DFT results

Compound, Symmetry, Functional, Remark, Energy of mixing from Cd5BeS3Te3 and Mg5BeS3Te3 in the Cm structure [meV/atom]
monoclinic Mg3Cd2BeS3Te3, "Cm, no. 8", r2SCAN50, doubtful: it includes the strain energy of another functional's geometry, 24.99